HISS gives NpAlGa [#191] (P6/mmm order with 40% unlike pairs) (remark: doubtful: it includes the strain energy of another functional's geometry) an energy relative to the P6/mmm order with 20% unlike pairs of 39.02 meV/atom.